Calculated properties

compound  symmetry  functional  remark  highest phonon wavenumber at q = 0 (without LO–TO splitting) [1/cm]
Ga3BAs2Sb2  Pmm2  PBEsol  without LO-TO splitting  510
Sc2HfIr2  P-3m1  HSE12s  without LO-TO splitting  267
SrGeS2  R-3m  PET-OMat-S (machine-learned potential)  without LO-TO splitting  238
Ti2TaMo3  P4mm  PBEsol  without LO-TO splitting  269